Calculated properties

DD-RSH-CAM gives Cr on Zn's site in MgZn7Se8 [F-43m] (an ordered alloy, on the 4b site with 4 Se neighbours at a mean 2.47 Å) (remark: this method missed its lab check) a highest stable charge of 1 e and a lowest stable charge of -1 e.
r2SCAN+rVV10 with HSE06 band edges predicts that an Ag_As center in As2Se3 [C2/m] (on the 4i site with 6 Se neighbours at a mean 2.68 Å) (remark: a further charge may be stable; this method missed its lab check) has a highest stable charge of 0.00 e.
DD-RSH-CAM predicts that a Pt_Al center in zinc blende AlP [F-43m] (remark: a charge may not be stable) has a highest stable charge of 2 e and a lowest stable charge of -2 e.
DD-RSH-CAM predicts that Sc on Cd's site in wurtzite CdSe [P63mc] (remark: a further charge may be stable; this method missed its lab check) has a highest stable charge of 1 e and a lowest stable charge of 0.00 e.
HSE06 hybrid DFT predicts that a Ru_i center in Al4AsSb3 [P-43m] (an ordered alloy) (remark: a lower state may be missing; a charge may not be stable; this method missed its lab check) has a highest stable charge of 2 e.
DD-RSH-CAM predicts that a Mn_i center in zinc blende BP [F-43m] (remark: a lower state may be missing; this method missed its lab check) has a highest stable charge of 2 e and a lowest stable charge of 0.00 e.
r2SCAN+rVV10 with HSE06 band edges gives C on Mg's site in Mg3CdTe4 [P-43m] (an ordered alloy) a highest stable charge of 2 e.
DD-RSH-CAM predicts that an Er_Nb center in B-Nb2O5 [C2/c] (remark: a further charge may be stable) has a highest stable charge of 0.00 e and a lowest stable charge of -2 e.